DFT results

4H-silicon carbide, vanadium substitutional on carbon, 4H structure, vanadium shifted off the quasicubic carbon site to an interstitial-like position next to the vacancy, 1×10²⁰ defects per cm³ in the +3 charge state, ignoring scattering by free carriers
functional: HSE06 (partly with r2SCAN force constants) + T-matrix and Boltzmann transport
remark: the same calculation in r2SCAN missed its lab check on dopants that give free carriers; the defect's scattering is probably a little low; from a small supercell, whose images affect the defect strongly
mean phonon relaxation rate due to defect scattering at 2 THz: 0.73 ns⁻¹
mean phonon relaxation rate due to defect scattering at 3 THz: 6.6 ns⁻¹
mean phonon relaxation rate due to defect scattering at 4 THz: 130 ns⁻¹
mean phonon relaxation rate due to defect scattering at 6 THz: 140 ns⁻¹
mean phonon relaxation rate due to defect scattering at 8 THz: 250 ns⁻¹
mean phonon relaxation rate due to defect scattering at 12 THz: 220 ns⁻¹